{"formula": "orthorhombic (Pca2_1) Hf0.5Zr0.5O2(001) ferroelectric capacitor with Ti-terminated TiN(111) electrodes at zero bias", "case": "8 cation planes thick, ordered alloy, rock-salt TiN strained to fit the film, abrupt single-domain model, polarization counted from cubic fluorite, with Pt in place of the metal of the electrode's first plane at its top interface", "xc": "RPBE on r²SCAN+rVV10 geometries", "remark": "not checked against measurements; an electrode reconstructed; such voltages were far off in lab checks, mostly with the wrong sign", "V_built-in (top-electrode minus bottom-electrode electron barrier, zero electric displacement) [V]": 1.81}
{"formula": "short-circuited Pt/o-Hf0.5Zr0.5O2/Pt heterostructure (polar Pca2_1 phase, all layers (111)-oriented)", "case": "6 cation planes thick, ordered alloy, fcc Pt strained to fit the film, abrupt single-domain model, polarization counted from cubic fluorite, with 1/2 O removed and 1/2 N added for each outermost cation at its top interface", "xc": "RPBE on r²SCAN+rVV10 geometries", "remark": "not checked against measurements; an electrode reconstructed; such voltages were far off in lab checks, mostly with the wrong sign", "V_built-in (top-electrode minus bottom-electrode electron barrier, zero electric displacement) [V]": -0.20}
{"formula": "wurtzite Al0.67Sc0.33N(0001) film sandwiched between two Mo(110) electrodes under short-circuit boundary conditions", "case": "8 cation planes thick, ordered alloy with zigzag chains of the rarer cation, bcc Mo strained to fit the film, abrupt single-domain model, with 1 N removed and 1 O added for each outermost cation at its top interface", "xc": "RPBE on r²SCAN+rVV10 geometries", "remark": "not checked against measurements; such voltages were far off in lab checks, mostly with the wrong sign", "V_built-in (top-electrode minus bottom-electrode electron barrier, zero electric displacement) [V]": -0.19}
{"formula": "orthorhombic (Pca2_1) Hf0.5Zr0.5O2(001) ferroelectric capacitor with Ta-terminated TaN(111) electrodes at zero bias", "case": "8 cation planes thick, ordered alloy, rock-salt TaN strained to fit the film, abrupt single-domain model, polarization counted from cubic fluorite, with 1 O added for each outermost cation at its top interface", "xc": "TASK on r²SCAN+rVV10 geometries", "remark": "not checked against measurements; an electrode reconstructed; such voltages were far off in lab checks, mostly with the wrong sign", "V_built-in (top-electrode minus bottom-electrode electron barrier, zero electric displacement) [V]": -0.70}
{"formula": "short-circuited Mo(110)/Pca2_1-ZrO2(001)/Mo(110) heterostructure", "case": "8 cation planes thick, bcc Mo strained to fit the film, abrupt single-domain model, polarization counted from cubic fluorite, with 1/2 H added for each outermost cation at its top interface", "xc": "RPBE on r²SCAN+rVV10 geometries", "remark": "not checked against measurements; such voltages were far off in lab checks, mostly with the wrong sign", "V_built-in (top-electrode minus bottom-electrode electron barrier, zero electric displacement) [V]": 0.03}
{"formula": "orthorhombic (Pca2_1) HfO2(001) ferroelectric capacitor with Ti-terminated TiN(111) electrodes at zero bias", "case": "8 cation planes thick, rock-salt TiN strained to fit the film, abrupt single-domain model, polarization counted from cubic fluorite, with 1 O removed for each outermost cation at its top interface", "xc": "r²SCAN+rVV10", "remark": "not checked against measurements; electrons in the film probably pin an interface's barrier; such voltages were far off in lab checks, mostly with the wrong sign", "V_built-in (top-electrode minus bottom-electrode electron barrier, zero electric displacement) [V]": -0.36}
{"formula": "wurtzite Al0.67Sc0.33N(0001) film sandwiched between two Pt(111) electrodes under short-circuit boundary conditions", "case": "8 cation planes thick, ordered alloy with zigzag chains of the rarer cation, fcc Pt strained to fit the film, abrupt single-domain model, with Mo in place of the metal of the electrode's first plane at its top interface", "xc": "TASK on r²SCAN+rVV10 geometries", "remark": "not checked against measurements; an electrode reconstructed; such voltages were far off in lab checks, mostly with the wrong sign", "V_built-in (top-electrode minus bottom-electrode electron barrier, zero electric displacement) [V]": -1.00}
{"formula": "short-circuited W(110)/Pca2_1-ZrO2(001)/W(110) heterostructure", "case": "8 cation planes thick, bcc W strained to fit the film, abrupt single-domain model, polarization counted from cubic fluorite, with 1/2 O removed and 1/2 F added for each outermost cation at its top interface", "xc": "PBEsol on r²SCAN+rVV10 geometries", "remark": "not checked against measurements; such voltages were far off in lab checks, mostly with the wrong sign", "V_built-in (top-electrode minus bottom-electrode electron barrier, zero electric displacement) [V]": -0.25}